Calculated properties

PBEsol gives AuZnIn (space group F-43m) a density of states within about 0.2 eV of the Fermi energy of 0.340 states/eV per atom, a mean Fermi velocity ⟨v$_F$⟩ of 12.56 10⁵ m/s, a G$_{VRH}$ of 13.77 GPa, a polycrystalline Young's modulus (Hill) of 39.23 GPa, a c$_{11}$ of 100.8 GPa and a c$_{12}$ of 80.57 GPa.
N12 predicts that PtTa$_5$ (space group C2/m, #12) ((100) biaxial strain, ε = -0.75%) has a density of states within about 0.2 eV of the Fermi energy of 0.657 states/eV per atom, a strain energy of 2.075 meV/atom and an average of the two in-plane principal stresses (tension taken as positive) of -2.417 GPa.
PBEsol+SOC gives InZn$_3$Ba (space group I4mm, #107) a density of states within about 0.2 eV of the Fermi energy of 0.616 states/eV per atom.
PBEsol gives WMoRu3Rh3 (space group Amm2) a density of states within about 0.2 eV of the Fermi energy of 0.615 states/eV per atom, a G$_{VRH}$ of 186.7 GPa, a polycrystalline Young's modulus (Hill) of 470.2 GPa, a Poisson's ratio (Voigt–Reuss–Hill average) of 0.260, a polycrystalline longitudinal elastic wave velocity v$_l$ of 6.547 km s⁻¹ and a transverse sound velocity v$_t$ of the polycrystalline aggregate of 3.730 km s⁻¹.
PBEsol+SOC gives AlCoIrTi (space group F$\bar{4}$3m, #216) a density of states within about 0.2 eV of the Fermi energy of 0.390 states/eV per atom, a largest atomic spin magnetic moment of 0.934 μ_B and a maximum on-site orbital magnetic moment (absolute value) of 0.013 μ_B.
PBEsol predicts that Mg$_5$Sr (space group P6/mmm, #191) has a density of states within about 0.2 eV of the Fermi energy of 0.505 states/eV per atom, a direction-averaged Drude plasma frequency of 4.902 eV, a Drude ħω_p (ab-plane component) of 4.693 eV, a Drude plasma energy ħω_p along the c axis of 5.294 eV, a direction-averaged resistivity scaling figure of merit (ρ$_{0λ}$) of 14.54 10⁻¹⁶ Ω m² and a ρ$_{0λ}$ within the basal plane of 15.69 10⁻¹⁶ Ω m².
rSCAN gives WV$_2$Si$_2$ (space group P4/mbm, #127) a density of states within about 0.2 eV of the Fermi energy of 0.704 states/eV per atom.
AM05 gives AuNi$_2$CdN (space group P4/mmm, #123) a density of states within about 0.2 eV of the Fermi energy of 0.766 states/eV per atom.
r2SCAN+SOC predicts that Ti$_2$NbHfN$_2$ (space group Pm, #6) has a density of states within about 0.2 eV of the Fermi energy of 0.434 states/eV per atom.
r2SCAN+SOC predicts that CuIr$_2$Hf (space group P4/mmm, #123) has a density of states within about 0.2 eV of the Fermi energy of 0.808 states/eV per atom.
HSE06 gives CrB-type YSi (space group Cmcm, #63) a density of states within about 0.2 eV of the Fermi energy of 0.402 states/eV per atom and a mean Fermi velocity ⟨v$_F$⟩ of 5.537 10⁵ m/s.
r²SCAN predicts that β-MoGe$_2$ (under uniaxial strain of -2.4% in the [100] direction) has a density of states within about 0.2 eV of the Fermi energy of 0.191 states/eV per atom, a mean Fermi velocity ⟨v$_F$⟩ of 4.121 10⁵ m/s, a strain energy of 8.433 meV/atom and a uniaxial tensile stress (negative in compression) of -7.329 GPa.